Bi2P2S3 (No. 166) | PBEsol | crystal density 6.512 g/cc | average distance from each atom to its closest neighbor 2.683 Å | lattice parameter a 3.418 Å | length of lattice vector c 43.54 Å | mean radius of the first coordination shell around the sulfur site 2.445 Å
ordered AlAs0.875P0.125 (No. 25) | PBEsol | crystal density 3.542 g/cc | average distance from each atom to its closest neighbor 2.437 Å | lattice parameter a 4.001 Å | lattice parameter b 8.004 Å | length of lattice vector c 11.29 Å | average distance from the P site to its 4 nearest neighbors 2.397 Å
CaMgO2 (calcium magnesium oxide) (No. 74) | PBE | crystal density 3.337 g/cc | average distance from each atom to its closest neighbor 2.252 Å | lattice parameter a 6.473 Å | lattice parameter b 9.155 Å | length of lattice vector c 6.476 Å
AlN (aluminum nitride) (No. 187) | PBEsol | crystal density 3.829 g/cc | average distance from each atom to its closest neighbor 2.077 Å | lattice parameter a 2.824 Å | length of lattice vector c 2.574 Å | minimum distance from Al to any other atom 2.077 Å [observed: AlN (hexagonal, P63mc): density 3.26 g/cm³ (theoretical)]